r2SCAN with spin–orbit coupling run on Mn4SbSe8 [R-3m, No. 166] finished: magnetocrystalline anisotropy constant = -0.069 MJ/m³, anisotropy energy E_ani = -0.033 meV per magnetic atom, spin contribution to the magnetization = 0.56 T